{"compound": "In7As4Sb3", "space_group": "R3m", "method": "PET-OMat-S+D3(BJ) (machine-learned potential)", "bulk modulus K [GPa]": 47}
{"compound": "Zr2GeSi2", "space_group": "C2/c", "method": "PET-OMat-S (machine-learned potential)", "bulk modulus K [GPa]": 114}